## Ti2Mn2Fe2GeSi (P-4m2)
r2SCAN results
calculated energy gap: 0.00 eV

## Sr2DyCu2GaO7 (Ima2)
HSE06 results
remark: 4f levels left out
calculated energy gap: 2.79 eV

## cubic Laves phase SrPd2 (Fd-3m)
r2SCAN results
unscreened intraband plasma energy: 2.88 eV
lowest plasmon energy ħω_pl: 8.02 eV
−ε$_1$/ε$_2$ at 633 nm: 0.04
solar absorptance of an opaque sample: 45 %
T$_{lum}$ (film thickness 10 nm): 25 %
avg. Im ε$_{inter}$ for λ from 800 to 2500 nm: 28

## Tl3As2F9 (P-3m1)
r2SCAN shifted to the HSE06 gap results
energy at which direct absorption first reaches 1 per micrometre: 4.36 eV
calculated offset of the absorption onset above the band gap: 0.76 eV
energy at which direct absorption first reaches 10 per micrometre: 4.46 eV
coefficient of direct absorption for 589 nm light: 0.00 per μm
ideal solar cell efficiency for a 0.5 μm thick absorber with direct absorption only: 0.0 %

## CaNbRu$_2$ (P4/mmm, tetragonal)
r2SCAN results
electric field gradient V$_{zz}$ at Ca: -1.53 ×10²¹ V/m²
(V$_{xx}$ − V$_{yy}$)/V$_{zz}$ at the Ca site: 0.00
magnitude of e²qQ/h at the Ca site: 1.50 MHz
highest pure quadrupole resonance frequency of calcium: 0.322 MHz
electric field gradient V$_{zz}$ at Nb: 1.94 ×10²¹ V/m²
(V$_{xx}$ − V$_{yy}$)/V$_{zz}$ at the Nb site: 0.00

## Cu(IO3)(OH) (Pnma)
r2SCAN+rVV10 results
energy separation to the next valence band of the same spin: 0.00 eV

## CaCu3Ga4 (P4/mmm)
r2SCAN results
shear modulus μ: 33.2 GPa
Young modulus: 87.9 GPa
Poisson's coefficient ν: 0.32
calculated density: 6.29 g/cm³
K: 82.6 GPa
universal elastic anisotropy index: 0.62

## SrCa2Pt2 (P4/mbm)
r2SCAN results
volume per atom: 25.8 A^3/atom

## Ru$_2$PdPt$_8$ (C2/m, monoclinic)
r2SCAN results
volume per atom: 14.9 A^3/atom

## Rh2TiSb (I4/mmm)
r2SCAN results
electric field gradient V$_{zz}$ at Sb: 11.3 ×10²¹ V/m²
(V$_{xx}$ − V$_{yy}$)/V$_{zz}$ at the Sb site: 0.04
magnitude of e²qQ/h at the Sb site: 148 MHz
highest pure quadrupole resonance frequency of antimony: 44.5 MHz

## AgFe(SeO$_4$)$_2$ (C2/m, monoclinic)
r2SCAN+U results
effective hole mass along a direction tilted 11° from the c axis: 5.1 m₀
m*$_h$,b: 8.5 m₀
m$_h$ at 11° to the (100) plane normal: 13 m₀

## Bi2N2Se3 (P-1)
r2SCAN+rVV10 results
calculated minimum direct energy gap: 1.31 eV
calculated fundamental gap including spin–orbit effects: 0.11 eV

## Nb$_2$WSe$_2$S$_4$ (Cm, monoclinic)
r2SCAN+rVV10 results
C11: 190 GPa
C12: 54.4 GPa
C13: 11.2 GPa
C22: 194 GPa
C23: 10.3 GPa
C33: 50.2 GPa

## NiReF$_6$ (P$\bar{1}$, triclinic)
r2SCAN+U+rVV10 results
volume per atom: 13.2 A^3/atom

## Ba$_2$Fe$_2$AlF$_{11}$ (P3$_2$, trigonal)
r2SCAN+U results
formation energy per atom: -3.51 eV atom⁻¹

## Ba$_6$RhPtAg (P$\bar{3}$1c, trigonal)
r2SCAN results
resistivity–mean free path product along the worst axis: 59.8 ×10⁻¹⁶ Ω m²